First-principles data

DFT-r2SCAN gives GB diffusion of As in the Σ5 (310)[001] symmetric tilt GB of fcc Rh (remark: this method missed its lab check; may depend on the cell's width) an As interstitial(cy) migration barrier along [001] of 1.26 eV and an As interstitial(cy) migration barrier along [1-30] of 1.75 eV.